{"formula": "La3IrAu intermetallic", "sg": "Cmcm", "case": "(110) slab, 11.9 Å thick film", "xc": "r²SCAN+SOC", "density of states within about 0.2 eV of the Fermi level [states/eV per atom]": 0.920}
{"formula": "Pd8AuIn2 intermetallic", "sg": "C2/m", "case": "(001) slab, 12.1 Å thick film", "xc": "HISS", "work function [eV]": 4.45}
{"formula": "gold bismuth oxide (AuBiO2)", "sg": "C2/m", "case": "neutral vacancy on the Au sublattice (site 2 of 2), 32-atom cell, chemical potentials of the pure elements", "xc": "HSE06", "remark": "doubtful: it includes the strain energy of another functional's geometry", "formation energy [eV]": 1.19}
{"formula": "magnesium aluminum gallium oxide (MgAlGaO4)", "sg": "Cm", "xc": "r2SCAN", "mean electronic relative permittivity": 3.254, "long-wavelength refractive index (mean over directions)": 1.804}
{"formula": "strontium magnesium zinc fluoride (SrMgZn2F8)", "sg": "Cmmm", "xc": "HSEsol", "calculated band gap [eV]": 7.12}
{"formula": "lanthanum lead iodide (La2PbI2)", "sg": "R-3m", "case": "freestanding sheet, number of layers: 2", "xc": "HSEsol", "ionization energy [eV]": 4.64}
{"formula": "SnGe2", "sg": "Imma", "case": "(001) surface, 6.0 Å film, hydrogen-capped", "xc": "r2SCAN", "ionization energy [eV]": 4.58}
{"formula": "SrAl2O4", "sg": "C2", "xc": "SevenNet-0+D3(BJ) (machine-learned potential)", "shear modulus (Hill average) [GPa]": 42.01, "Young's modulus (Hill average) [GPa]": 106.6, "Poisson's ratio (Hill average)": 0.269, "longitudinal speed of sound in a polycrystal [km/s]": 6.143, "transverse speed of sound in a polycrystal [km/s]": 3.455, "elastic Debye temperature [K]": 476.5}
{"formula": "Mn2Fe3Ga3 intermetallic", "sg": "Pmmm", "case": "neutral C interstitial, 32-atom cell, chemical potentials of the pure elements", "xc": "r²SCAN+rVV10", "formation energy [eV]": 0.50}
{"formula": "Heusler MnNi2Sb", "sg": "Fm-3m", "case": "neutral Sb vacancy, 32-atom cell", "xc": "PBEsol", "remark": "doubtful", "net spin moment of the cell [μB]": 32.51}
{"formula": "CuInSn2 intermetallic", "sg": "P4/mmm", "case": "(110) slab, 11.3 Å thick film", "xc": "HSEsol", "density of states within about 0.2 eV of the Fermi level [states/eV per atom]": 0.400}
{"formula": "Nb5Pt", "sg": "P-1", "xc": "HSE03", "density of states within about 0.4 eV of the Fermi level [states/eV per atom]": 0.666}
{"formula": "ruthenium platinum oxide (RuPtO4)", "sg": "P21/c", "case": "(010) slab, 4.5 Å thick film", "xc": "PBEsol+DMFT", "largest lasting moment of a d shell in the paramagnet [μB]": 0.297, "largest instantaneous moment of a d shell [μB]": 1.617}
{"formula": "Y2RhSn intermetallic", "sg": "P21/m", "xc": "PBEsol", "density of states within about 0.2 eV of the Fermi level [states/eV per atom]": 0.510}
{"formula": "MgCd3Zn2Te6", "sg": "Cm", "xc": "PET-OMat-S (machine-learned potential)", "elastic Debye temperature [K]": 177.5}
{"formula": "calcium zinc oxide (CaZn2O3)", "sg": "P3m1", "case": "Ga replacing Zn (site 2 of 2), 1 in every 8 substituted", "xc": "r2SCAN", "lattice constant a [Å]": 3.392, "lattice constant c [Å]": 8.302, "mean distance from the doped site to its 4 nearest neighbours [Å]": 1.920, "change in volume per atom [%]": 1.097}
{"formula": "Au6AgIn2", "case": "(100) film, about 9 Å thick, with Cd for the outermost In", "xc": "r2SCAN", "remark": "doubtful", "density of states within about 0.2 eV of the Fermi level [states/eV per atom]": 0.296}
{"formula": "V3Cr2Al2 intermetallic", "sg": "R-3m", "case": "neutral Al-on-Cr antisite defect, supercell of 28 atoms", "xc": "GAM", "remark": "doubtful", "density of states within about 0.4 eV of the Fermi level [states/eV per atom]": 0.820, "spin polarisation near the Fermi level [%]": 9.04, "net spin moment of the cell [μB]": 3.787, "largest spin moment on one atom [μB]": 1.856}
{"formula": "Ca5Ag4Zn intermetallic", "sg": "P4/mmm", "case": "(101) slab, 10.7 Å thick film", "xc": "BEEF-vdW", "work function [eV]": 3.39}
{"formula": "SiBiTe3", "case": "freestanding sheet", "xc": "LAK", "ionization energy [eV]": 5.46}
{"formula": "SnBiSbTe4", "sg": "P2/m", "case": "freestanding sheet, number of layers: 2", "xc": "r²SCAN+rVV10", "mean electron effective mass [m_e]": 0.11}
{"formula": "β-selenium dioxide", "case": "Cr replacing Se (site 2 of 2), 1 in every 8 substituted", "xc": "r²SCAN-L", "remark": "doubtful: it includes the strain energy of another functional's geometry", "substitution energy [eV]": -2.56}
{"formula": "ZrSeTe", "sg": "P63mc", "case": "freestanding sheet, number of layers: 3", "xc": "rVV10", "density of states within about 0.2 eV of the Fermi level [states/eV per atom]": 0.259}
{"formula": "ordered PtSe1.8Te0.2", "sg": "P1", "case": "neutral vacancy on the Se sublattice (site 2 of 9), 30-atom cell, chemical potentials of the pure elements", "xc": "HSE06", "remark": "doubtful: it includes the strain energy of another functional's geometry", "formation energy [eV]": 1.91}